A surface Co atom (bonded to 9 Co, and to F of the adsorbate; 0.1 Å above the adsorbate-free surface's top heavy atom; one of 4 alike) beside reacted F2 (split into 2 × F (on Co)) on bare Co(0001) (coverage 1.19 per nm²) was studied in r2SCAN ΔSCF on r2SCAN+rVV10 geometries (remark: its lab check passed, but had no case like this; other products may be lower; about the mean of a spin-split line), where its XPS chemical shift of Co 2p3/2 from the substrate component equals -0.11 eV, its initial-state component of the Co 2p3/2 binding energy shift with respect to the substrate line equals -0.16 eV and its final-state component of the Co 2p3/2 CLS (referenced to the substrate line) equals 0.05 eV.

An In atom (bonded to 5 O; to 6 O without the defect; 2.03 Å from the defect) at an O vacancy (charge +2; the missing O was bonded to 1 In and 3 Ga; nearest metals In at 2.0 Å, Ga at 2.2 Å, Ga at 2.4 Å, Ga at 2.8 Å and Ga at 3.3 Å) in In-Ga-O in the amorphous phase (In:Ga at. ratio 1:5) was studied in r2SCAN (remark: such values missed their lab check, which had only other elements; a learned potential made the glass; includes a lasting rearrangement of the glass), where its quadrupole coupling constant C_Q of ¹¹⁵In equals 307 MHz and its quadrupole asymmetry parameter η equals 0.59.

cyclo[C(CHCH)CCHCHCHCH](ads) + O(ads) → cyclo[C(CHCH)CCCHCHCH](ads) + OH(ads) on Mo(321) was studied in RPBE//rev-vdW-DF2, where its E$_{act}$ vs. separately adsorbed reactants equals 1.04 eV.

N trapped at a vacancy of Ru in RuAl (Pm-3m) (N next to 2 Al and 3 Ru) was studied in r2SCAN, where its d$_{min}$(N-Al) equals 1.81 angstrom, its d$_{min}$(N-Ru) equals 2.05 angstrom, its distance from N to the nearest occupied ideal Al lattice site equals 1.49 angstrom and its N displacement from the center of the nearest Ru vacancy equals 2.1 angstrom.

Within PBEsol, the germanium–vacancy complex (GeSi–VSi) in CaF2-type CoSi$_{2}$ (in the lowest-lying minimum on its diffusion path) (remark: a rival form or path lies close; not checked against measurements) is found to have a trace of the relaxation volume tensor of -2.1 Å³.

Within B3LYP-D4/C-PCM, the first transition state in the aqueous cleavage of the Si-Si bond of Si(OSiH3)(SiH3)2-SiH3 (a cluster model of silicon under its native oxide) by HF2⁻ (3 further explicit waters, etchant at 1 mol/L, direct path with no adduct; at this point: Si-F forms, Si-Si breaks and H transfer) is found to have a distance between the central Si and the leaving Si of 3.025 angstrom, an unsigned wavenumber of the imaginary mode of 104 cm⁻¹, a forming Si–F bond distance of 1.669 angstrom and a ∠(incoming group···central atom–leaving group) of 75 °.

Within r2SCAN with spin–orbit coupling, CaHgPb (P63/mmc) (r2SCAN structure) is found to have an areal ballistic conductance for transport normal to the (0001) plane of 0.197 ×10¹⁵ S/m², an areal ballistic conductance for transport normal to the (10-10) plane of 0.267 ×10¹⁵ S/m², an areal ballistic conductance for transport normal to the (11-20) plane of 0.272 ×10¹⁵ S/m² and an areal ballistic conductance for transport normal to the (10-11) plane of 0.278 ×10¹⁵ S/m².

Within RPBE//r2SCAN+rVV10, the etch step *ReCl4 + *Cl → ReCl5(g) (the Re is an adatom, and takes Cl from the terrace) on Re(0001) bearing 5.7 terrace Cl per nm² (1.05 nm^2 surface supercell) (remark: not checked against measurements; a structure isn't fully relaxed; the open-shell product is less sure) is found to have an energy to desorb the gaseous product of 1.38 eV and a ΔE$_{des}$ of the volatile product from its most stable adsorbed configuration located of 1.69 eV.

Within optB88-vdW//r2SCAN+rVV10, the reaction Mo(NtBu)2(NMe2)2 → Mo(NtBu)2(NMe2)* + NMe2* (Mo(NtBu)2(NMe2)2 = bis(tert-butylimido)bis(dimethylamido)molybdenum) at a full inhibitor layer of ethanol (bound by EtOH → C2H5O* + ½ H2; 6.7 per nm²), less one molecule per cell, on clean TiN (100) facet (simulation cell cross-section 1.78 nm²) (remark: not checked against measurements) is found to have a transition-state energy relative to the separated reactants of 1.07 eV, an activation energy from the adsorbed state of 1.99 eV and a change in transition-state energy on inhibition, inhibited minus uninhibited, most favourable site on each surface of 3.69 eV.

The reaction HfCp(NMe2)3 → Hf(C5H5)(NMe2)2* + NMe2* (HfCp(NMe2)3 = (cyclopentadienyl)tris(dimethylamido)hafnium) at a full inhibitor layer of (dimethylamino)trimethylsilane (bound by SiMe3(NMe2) → SiC5H14N* + ½ H2; 1.9 per nm²) on bare ruthenium(0001) (lateral cell area 1.57 nm², under 10 Pa of gas) was studied in transition-state theory on optB88-vdW//r2SCAN+rVV10 (remark: not checked against measurements; from a constrained structure, not a true saddle; the inhibitors move aside, over an unknown barrier; the product can fall back, so it assumes a further step that takes 1 s; with estimated vibrations), where its log10 of net reaction events per site per second at 150 °C, disregarding competing reactions equals -27.1, its log10 of net reaction events per site per second at 250 °C, disregarding competing reactions equals -25.9 and its log10 of net reaction events per site per second at 350 °C, disregarding competing reactions equals -25.0.

Within r2SCAN, an H atom (neighbours In at 2.29 Å (which has 5 O); nearest O at 2.36 and 2.42 Å) with the most spin in its sphere at interstitial H (charge 0; as H on metal; nearest metals In at 2.3 Å, Ga at 3.1 Å, In at 3.1 Å, Zn at 3.2 Å and In at 3.2 Å) in amorphous InGaZnO4 of low density (5.24 g/cm³) (remark: a learned potential made the glass; this form is never the stable one in HSE06) is found to have a s-projected atomic spin population (PAW sphere) of 0.322 electrons.

Within scalar-relativistic MP2, a single gas-phase pair of neutral Lu and Au atoms (different orbitals for different spins, lowest state found) (remark: unlike r2SCAN's) is found to have a number of spin-up minus spin-down electrons with the atoms 0.45 Å apart of 0.00.

Within LDA on r2SCAN+rVV10 geometries, a 180° wall with an (010) wall plane in the polar o-phase (Pca2_1) of ZrO$_{2}$ (0% a-axis and +3% b-axis strain transverse to the polar axis, tetragonal pattern maintained, polar layers in registry) (remark: not checked against measurements) is found to have a domain wall formation energy (DWE) of 272.8 mJ/m² and a barrier for rigid one-step wall motion, O staying in its cation tetrahedron of 40.9 mJ/m².

Within HSE06, the nitrogen–nitrogen complex (N$_{\mathrm{i}}$–N$_{\mathrm{i}}$) in monoclinic HfO$_{2}$ (charge +1, spin 1/2, about C1 symmetry, nucleus: Hf with 7 O at 2.08 to 2.30 Å and 1 N at 2.39 Å, 3.27 Å from the atom with the most spin) (remark: this charge is never the stable one) is found to have a Voronoi spin population of the atom of 0.017 electrons, a l = 1 component of the spin population in the atom's PAW sphere of 0.001 electrons and a d-projected spin magnetization within the atom's PAW sphere of 0.015 electrons.

Within RPBE, Cu at the coincidence interface of Ru(0001) with TiN(001) (one solute atom per 1.01 nm², matched at 16:11 surface cells, rotated by 4.3°, TiN strained by 3.1% and -0.2%) (remark: not checked against measurements; an idealized interface, with no sites tried inside the TiN) is found to have a lowest segregation energy, referenced to a substitutional site in bulk Ru (negative values favour segregation) of -1.21 eV.

A gallium interstitial (Ga$_{\mathrm{i}}$) in β-Ga$_{2}$O$_{3}$ (overall spin moment 1 μB when the defect charge is +2, 0 μB when it is +1) was studied in HSE06 (remark: one charge is never the lowest (negative U)), where its (2+/+) thermodynamic transition level above the valence band edge equals 3.52 eV and its (2+/+) thermodynamic transition level below the conduction band edge equals 0.69 eV.